Simulation summary

r2SCAN gives IO6PtRb [No. 149] (with the lattice vectors of KPtO6I) a calculated Eg^dir of 2.614 eV.